Computed values

At the DFT (r2SCAN) level, dissolved Co in MoP in P-6m2 (rich limits set by the pure elements or spontaneous vacancies, ignoring other compounds) (remark: this method missed its lab check; this route is in doubt) shows an activation energy for P-vacancy-mediated diffusion at equilibrium under Mo-rich conditions, referenced to the most stable site of 3.81 eV and an equilibrium activation energy for diffusion by the P vacancy mechanism, relative to its most stable site (P-rich limit) of 8.05 eV.